NaCl-type SmS, 4f electrons in the valence by r2SCAN+U → spin moment of Sm 5.87 μB